formula & case & theory & remark & result \\
\hline
α-cristobalite SiO$_{2}$(101) with single silanols (one OH per surface Si) at 4.9 per nm² & reaction O-H* + NiCp2 → O-Ni(C5H5)* + CpH (first ligand exchange), 1.63 nm² supercell & r2SCAN+rVV10 & this method missed its lab check on barriers & activation barrier (from the adsorbed state) 1.01 eV; transition-state energy (relative to the separated reactants) 0.34 eV; reverse barrier (from the adsorbed products) 0.55 eV; overall barrier (largest rise from any state to a later one, desorption included) 1.29 eV \\
Si(100)(2×1) with two H atoms per dimer (one on each Si) & etch step (*Si)SiBr3 + HBr(g) → *SiH + SiBr4(g) (HBr breaking the last Si-Si back bond; once the site has reacted with 2 HBr), cell area 1.18 nm² & HSE06-D3(BJ)//r2SCAN+rVV10 & r2SCAN+rVV10 missed its lab check on barriers; a lower path may exist & activation barrier (from the adsorbed state) 1.88 eV; transition-state energy (relative to the separated reactants) 1.61 eV; overall barrier (largest rise from any state to a later one, desorption included) 1.88 eV \\